DFT results

| Formula | Symmetry | System | Functional | Remark | Result |
|---|---|---|---|---|---|
| Sr2MnRuO6 | I4/m | double counting: following, bands: pbesol, kelvin: 300 | PBEsol+DMFT at 300 K | sensitive to the assumed scattering | DMFT power factor in the paramagnetic state at room temperature 2.8 μW/(cm K²) |
| Co15Fe2Y2 | #166 | - | r²SCAN, with independent particles | - | imaginary part of the film's refractive index at 248 nm 2.25; Re(ñ) of the film at 248 nm 1.22 |
| Ga3Co2Tm | #63 | - | r²SCAN, for the best-conducting or the mean polarisation | above a zero of ε1 at 0.32 eV that is too damped to count | energy ħω_pl of the lowest plasma resonance (highest-conductivity or mean polarisation) 14.99 eV |
| AuNaSe2 | #14 | - | r2SCAN | - | crystallographic density Dx 6.48 g/cm3; energy above the lowest-energy combination of other phases -36 meV/atom; crystal binding energy relative to isolated atoms 3.00 eV per atom |
| Zn3TeSe2 | Cc | - | HSEsol | - | volume 24.1 A^3/atom |
| W3TiP4 | #187 | - | r2SCAN | - | magnetization M 0.00 μ_B/atom |
| SbO5As | #19 | - | r2SCAN | - | crystallographic density Dx 4.61 g/cm3; energy above the lowest-energy combination of other phases -77 meV/atom; crystal binding energy relative to isolated atoms 4.19 eV per atom |
| PdMg4Y | #51 | - | r2SCAN | - | magnetization M 0.00 μ_B/atom |
| Tc2Si | #139 | - | r2SCAN | - | crystallographic density Dx 9.41 g/cm3; energy above the lowest-energy combination of other phases -46 meV/atom; crystal binding energy relative to isolated atoms 6.15 eV per atom; N(EF) 0.46 per eV per atom |
| Ta2Se | #12 | - | r2SCAN | - | bulk elastic modulus 143 GPa |
| Hf4N3 | R-3m | (10-17) surface | r2SCAN | - | work function Φ 2.97 eV |
| IrGeAs | P21/c | - | r2SCAN | - | crystallographic density Dx 11.03 g/cm3; energy above the lowest-energy combination of other phases 6 meV/atom; crystal binding energy relative to isolated atoms 5.03 eV per atom; N(EF) 0.03 per eV per atom |